{"compound": "SiMeCl3 adsorbed on bare monoclinic HfO2(-111)", "system": "coverage 0.76 per nm², reacted: split into SiCH3Cl2 (on Hf and O) and Cl (on Hf), 1 Si-Cl bond opened", "method": "rev-vdW-DF2//r2SCAN+rVV10", "remark": "not checked against measurements; other products may be lower", "reactive adsorption energy relative to the gas-phase molecule (negative = exothermic) [eV]": -2.54}